Simulation summary

Calculations on Li<sub>5</sub>Fe<sub>3</sub>O<sub>8</sub> in No. 12 with r2SCAN+U yield a formation energy from the elements of -1.9 eV/atom. Calculations on CoPt<sub>2</sub> in No. 141 with the RPA on formation and cohesion (on r2SCAN's orbitals) yield a RPA atomization energy per atom of 5.28 eV/atom.